Simulation summary

crystal & space group & case & method & remark & result \\
\hline
the product complex of the gas-phase abstraction RhH(PF3)4 + NH2 → Rh(PF3)4 + NH3 & - & doublet & ωB97M-V//ωB97X-D3(BJ) & not checked against measurements & ΔH_298 with respect to the isolated reactants -170.9 kJ/mol \\
θ-aluminum(III) oxide & - & Si diffusing interstitially, path: the lowest for long-range travel along one line, charge 0 & r2SCAN & not checked against measurements & minimum eigenvalue of ΔPij = Pij(saddle) − ⟨Pij(ground state)⟩, averaged over orientations, P being the elastic dipole tensor (positive for expansion) -5.9 eV; ΔP2 (ΔP1 ≤ ΔP2 ≤ ΔP3), principal values of the saddle-point elastic dipole minus the orientation-averaged ground-state dipole, positive = expansive -2.1 eV; largest principal value of the saddle-point elastic dipole tensor relative to the orientationally averaged ground-state dipole tensor (positive for lattice expansion) 3.1 eV \\
IrAl & Pm-3m & randomly placed W atoms on Ir sites, 6.1 per 100 lattice sites, or 12% of the Ir sites & PBEsol & - & minimum interatomic distance r_min for W-W pairs 2.47 Å; d_min(W–Ir) 2.97 Å; d_min(W–Al) 2.51 Å; minimum interatomic distance r_min for Ir-Ir pairs 2.92 Å; d_min(Ir–Al) 2.45 Å; minimum interatomic distance r_min for Al-Al pairs 2.77 Å \\
non-crystalline Ga2O3 & - & O atom (bonded to 3 Ga; 3.90 Å from the defect) at interstitial H (charge -1; as H on metal; nearest metals Ga at 1.6 Å, Ga at 1.8 Å, Ga at 3.3 Å, Ga at 3.3 Å and Ga at 3.4 Å) & HSE06 on r2SCAN geometries & such values missed their lab check; a learned potential made the glass; usually not the lowest form at this charge & C_Q(¹⁷O) 6.10 MHz \\
hexagonal gallium mononitride & - & nearest-neighbor F_N–S_N pair, net spin moment: 0 μB for charge +3, 1 μB for charge +2, metastable defect configuration for charge +3 & r2SCAN & one charge is never the lowest (negative U); the pair isn't bound at some charges; one vibration describes it poorly; such values missed their lab check & HR factor, q = +3, starting at the q = +2 geometry 49; ħω_eff, charge state q = +3, along the +3/+2 configuration coordinate 26 meV; ħω_eff, charge state q = +2, along the +3/+2 configuration coordinate 28 meV \\
hydroxyl-terminated hexagonal La2O3(0001) with a surface OH density of 10.0 nm⁻² & - & O atom (in C6H17HfN2O; bonded to H and Hf, and to La of the surface; accepting an H bond from O) of the adsorbed product of the step O-Hf(NEtMe)3* + H2O → O-Hf(NEtMe)2(OH)* + HNEtMe (earlier: Hf(NEtMe)4 binds at O-H and loses NEtMe as HNEtMe), at a coverage of 0.83/nm² & r2SCAN ΔSCF on r2SCAN+rVV10 geometries & its lab check passed, but had no case like this; one of several forms of this termination; the surface is metastable, as it has a lower form; the substrate's O line converged slowly; the product may have lower forms; a little less sure, as it converged slowly & O 1s binding energy shift relative to the substrate peak 2.81 eV; final-state relaxation term in BE(O 1s) − BE(substrate O 1s) 1.51 eV \\
single Rh adatom at a densely packed step edge of Ag(100) & - & - & PBEsol & the adatom is metastable, as it's lower once it enters or rearranges the surface & E(step foot) − E(terrace) -0.471 eV \\
stibnite diantimony trisulfide & - & point defect Li_i & DD-RSH-CAM & - & closest lithium–sulfur distance, charge state +1 2.35 Å \\
amorphous InGaZnO4 cooled from the melt at 3 K/ps & - & Zn atom (bonded to 5 O; 3.30 Å from the defect) at interstitial H (charge -1; as a hydroxyl; nearest metals Ga at 2.4 Å, Ga at 2.4 Å, Zn at 2.6 Å, Ga at 3.2 Å and Ga at 3.3 Å) & r2SCAN & not checked against measurements; a learned potential made the glass; it may ionize in a larger cell; metals trap two of the electrons, and in HSE06 such forms are almost never as stable as charge +1; without the cell's charged background, about 0.2 eV higher per unit of positive charge; with the core hole its sign may differ & initial-state Zn 1s core-level binding energy shift relative to the Zn average in the defect-free film 0.07 eV; initial-state Zn 1s core-level binding energy shift relative to the same atom in the defect-free structure 0.19 eV \\
reaction Al(CH3CH(CH2)CH3)2(iPr-amd)* → Al(CH3CH(CH2)CH3)2* + iPr-amd* on Al/Cu-terminated η2-CuAl(001) (axes b < c < a) & - & iPr-amd: N,N'-diisopropylacetamidinate & harmonic transition-state theory on rev-vdW-DF2 & this method missed its lab check on barriers; no saddle, as the path falls straight to the products & log10(k_rev/s⁻¹) at 300 °C, per site at unit coverages 5.7; log10 of the reactive sticking probability at 300 °C 0.0 \\
WS2 & - & recoiling W atom, 2H polytype, bonded to 6 S, 150-atom cell at 0 K, at r2SCAN+rVV10's lattice, kicked along [-1 0.52 0.48 0.11], 36° from pointing at a bonded neighbour, on a line that passes 0.9 Å from the W atom 3.0 Å ahead, one trajectory after a recoil of 35.7 eV & RPBE on r2SCAN geometries & not checked against measurements & trajectory maximum of E_pot − E_pot(perfect crystal) 25.63 eV \\
clean Rh(111) & - & ordered monolayer of the phosphonic acid C11H23O3P (R-PO(OH)2 → RPO3H* + ½ H2, R = undec-10-enyl), Γ = 4.02 molecules nm⁻², 1/cell & r2SCAN+rVV10 on rev-vdW-DF2 geometries & not checked against measurements & grafting energy per molecule from the vapour onto the ungrafted surface (favourable when negative) -2.63 eV; substrate workfunction (WF) before SAM deposition 5.25 eV \\
In-Ga-O in the amorphous phase (In:Ga at. ratio 1:2) & - & O atom (bonded to 3 In and 1 Ga; 2.70 Å from the defect) at interstitial H (charge -1; as H on metal; nearest metals Ga at 1.7 Å, In at 1.9 Å, In at 2.4 Å, Ga at 2.9 Å and Ga at 3.4 Å) & LAK on r2SCAN geometries & such values missed their lab check; a learned potential made the glass; usually not the lowest form at this charge & C_Q(¹⁷O) -2.03 MHz \\
C on O's site with added H near the interface of amorphous Al2O3 on β-Ga2O3(-201) & - & 3.4 Å into β-Ga2O3 from interface 1 & HSE06 & one site in one model & integrated spin density in charge state -1 0.00 Bohr magnetons \\
non-defective Si–O bond near the interface of amorphous SiO2 on the β-Ga2O3(-201) surface & - & 1.7 Å into the amorphous SiO2 from interface 1, total charge 0, reaction: Si-O + H2 → Si-H + H-O & HISS & one path at one site in one model; the bonds that change differ from those named; an end point may not be fully relaxed; the reactants have a lower arrangement; not checked against measurements & formation energy of the initial state from the neutral site and gas-phase H2 0.65 eV \\
the gas-phase dissociative electron attachment e⁻ + MnCp(CO)(NH3) → MnCp(NH3)⁻ (as loosely held pieces) + CO & - & - & r2SCAN-D4//ωB97X-D3(BJ) & not checked against measurements; a ground state's spin is unsure & Eth (thermochemical, 0 K) 1.38 eV \\
one excess Mg atom in amorphous carbon hydrogenated to 36 at.% H & - & charge +1 e, most stable site in each amorphous cell, cell-averaged & r2SCAN & this method missed its lab check; the glass is a bond-switching model; charge or spin leaves the guest in some cells & first-neighbour distance of the Mg atom 2.05 Å \\
In2O3:Pb (Ia-3, [Pb] = 4.8×10²⁰ cm⁻³, 1.56% of In sites) & - & supercell with periodic neutral dopants, first shell 6 O, lattice vectors of the undoped host (r2SCAN), local symmetry 2 & r2SCAN & the same calculation in HSE06 missed its lab check; another form is close in energy, and other methods may prefer it & change in optical m* on switching on spin-orbit coupling for the pristine host in the rigid-band approximation (RBA) at the same n-type carrier density 0.0 % \\
cubic indium monophosphide & F-43m & point defect H_i, charge 0, spin 1/2, about C3v symmetry, nucleus: P with 1 H at 1.46 Å and 3 In at 2.57 Å, 3.02 Å from the atom with the most spin & PBEsol on HSE06 geometries & this charge is never the stable one; the isotropic part lacks core polarization; in a test radical the isotropic part was over 25% off the all-electron value & isotropic component of the phosphorus-31 hyperfine tensor 267 MHz; ³¹P anisotropic hyperfine coupling constant b (A∥ = a + 2b) -7.67 MHz \\
TiSi2 & Fddd & randomly placed Sn atoms on Si sites, 6.2 per 100 lattice sites, or 9% of the Si sites & PBEsol & - & density ρ 4.63 g/cc; relative volume difference from the pristine crystal with the same number of sites (uncertain by 0.5 percentage points or more) 4.7 % \\
F diffusion into the Pd(111) surface & - & 1.7 F per nm², inward diffusion, most stable site on the surface to most stable site at 2.15–4.3 Å depth & r2SCAN+rVV10 + harmonic transition-state theory on rescaled rev-vdW-DF2 geometries and vibrations & not checked against measurements; the saddle leads to a state with a displaced host atom & log10 k (k in s⁻¹) at 200 °C -28.6; log10 k (k in s⁻¹) at 300 °C -21.5; log10 k (k in s⁻¹) at 400 °C -16.6 \\
amorphous In-Ga-Zn oxide (In:Ga:Zn = 3:2:1) & - & Ga atom (bonded to 4 O at 1.81 to 1.87 Å), defect-free, quenched sample 3 & r2SCAN & such values missed their lab check; a learned potential made the glass & ⁷¹Ga quadrupolar coupling constant C_Q -15.3 MHz; EFG asymmetry parameter η 0.76 \\
vacancy-compensated Sr-doped Pca2₁ Hf0.5Zr0.5O2, Sr on 3.12% of cation sites and vacancies on 1.56% of O sites & - & film orientation (111), biaxial strain 0%, one Zr16Hf15SrO63 SQS, switching path: uniform, via tetragonal & r2SCAN & not checked against measurements & energy barrier to polarisation reversal, ΔEb 57.3 meV per formula unit; energy of the polarization-reversed state with respect to the starting state, for a fixed dopant arrangement 28.6 meV per formula unit; c-axis spontaneous polarization, half the polarization change on switching 47.1 μC/cm² \\
wurtzite ZnO & P63mc & Pt on Zn's site, neutral, 2 unpaired electrons, Pt relaxed off the site, 1e20 defects/cm³, averaged over directions & PBEsol (partly with r2SCAN force constants) + T-matrix and Boltzmann transport & the same calculation in r2SCAN missed its lab check; leaves out scattering by the defect's spin or reorientation; sensitive to a small gap between the defect's levels & κL (300 K, defect mass perturbation only) 29.6 W/(m K); lattice thermal conductivity at 300 K with defect scattering from force-constant changes only 26.8 W/(m K) \\